First-principles data

| formula | space group | system | theory | remark | result |
|---|---|---|---|---|---|
| Al₉Cu₄Ni₂ | No. 164 | V_Cu× (next to 8 Al and 3 Cu), 45-atom supercell, referenced to the pure elements | BLYP | doubtful: it includes the strain energy of another functional's geometry | defect formation enthalpy ΔH_f 0.10 eV |
| Ag₂O₄P | No. 139 | V_Ag×, 28-atom host supercell | mBEEF | - | DOS near E_F (about ±0.4 eV) 0.394 states/eV per atom |
| (100) Al₃As₅B₂ surface | No. 119 | 3.7 Å thick film | HISS | - | theoretical band-gap energy 2.39 eV |
| Ga2PBi | I-42d | (110) surface, 8.3 Å film | HISS | - | EA 3.62 eV |
| (100) InTi surface | No. 51 | 9.7 Å thick film | DFT (r2SCAN) | - | E_vac − E_F 4.24 eV |
| Cd₂N₃Ta | No. 12 | - | DFT-PBEsol | - | average volume per atom 12.4 Å^3/atom |
| Sb₃Se₄ | - | V_Sb× (site 1 of 2) in a sheet, 28-atom host supercell | hybrid DFT (HSE06) | - | DOS near E_F (about ±0.4 eV) 0.153 states/eV per atom |
| Pt₃Se₅Te₅V₂ | No. 8 | sheet, 2 layers thick | HSE06+D3(BJ) | - | maximum site-projected spin moment 1.419 μ_B |
| MgLa2Al | Fm-3m | - | SevenNet-l3i5 (machine-learned potential) | - | average volume per atom 29.0 Å^3/atom |
| (311) L12 Ir₃Nb surface | - | 7.0 Å thick film | DFT (r2SCAN) | - | surface energy 3.43 J/m² |
| KReClF5 | I4mm | - | DFT-PBEsol | - | E_f -2.16 eV per atom |
| Br₄Cs₅H | No. 139 | - | DFT-PBEsol | - | m_e* 0.50 m0 |
| F₇KTi₂ | No. 65 | V_F× (site 1 of 3), 30-atom supercell, referenced to the pure elements | DFT-PBEsol | - | defect formation enthalpy ΔH_f 5.38 eV |
| Ag4Al3 | I4mm | Ni substituting for Al (site 3 of 3), 1 in 15 | hybrid DFT (HSE06) | doubtful | DOS near E_F (about ±0.4 eV) 0.253 states/eV per atom |
| trirutile-type Bi₂MgO₆ | - | Ga_Mg, site fraction 1/4 | DFT (r2SCAN) | - | substitutional energy 1.15 eV |
| O₄V₂Zn | No. 160 | - | DFT (r2SCAN) | - | lattice parameter along the a axis 5.883 Å; lattice parameter c 14.80 Å |